Simulation summary

At the r2SCAN meta-GGA level, La₂PtCu₃Ge₄ (space group #115) shows a ΔHf of -0.67 eV/atom.
According to r2SCAN meta-GGA, ZrCo2Zn20 (space group Fd-3m) has an elastic shear modulus of 67.1 GPa, a modulus of elasticity in tension of 169 GPa, a Poisson's ratio ν of 0.26, a density ρ of 7.84 g cm⁻³, a B of 116 GPa and a universal elastic anisotropy index of 0.06.
At the r2SCAN meta-GGA level, Ag₂TiIn (space group #225) shows a ΔHf of -0.02 eV/atom.
According to r²SCAN+rVV10, Sr₆SbSe₄ (space group #63) has a Sb 5s electron count per atom (filled states) of 1.8, a centre of gravity of the occupied Sb 5s states with respect to the Fermi energy of -9.11 eV, a Sb 5p electron count per atom (filled states) of 5.0, a centre of gravity of the occupied Sb 5p states with respect to the Fermi energy of -2.23 eV, a Se 4p electron count per atom (filled states) of 5.4 and a centre of gravity of the occupied Se 4p states with respect to the Fermi energy of -3.96 eV.
At the r²SCAN+rVV10 level, Tl2BaNbBr8 (space group P2/m) shows a minimum Nb–Br interatomic distance of 2.50 Å, a minimum Tl–Br interatomic distance of 3.13 Å and a minimum Ba–Br interatomic distance of 3.21 Å.
At the r²SCAN+rVV10 level, Na₄OAt₂ (space group #139) shows an energy above the hull (EAH) of 0.0 meV/atom, a density ρ of 4.93 g cm⁻³ and an E_form (SOC) of -1.274 eV/atom.
At the HSE06 hybrid DFT level, LaPuPd₂As₂O₂ (space group #99) shows a calculated band gap of 0.00 eV.
According to r2SCAN meta-GGA, monoclinic LaPt₂Ge₂ (space group #14) (remark: metallic, and in good metals electrons carry most of the heat) has a K/G of 2.69, a longitudinal acoustic velocity of 4.20 km/s, a vt of 2.10 km/s, an average acoustic velocity of 2.35 km/s, a Debye temperature of 260 K and a minimum lattice thermal conductivity of 0.64 W/m·K.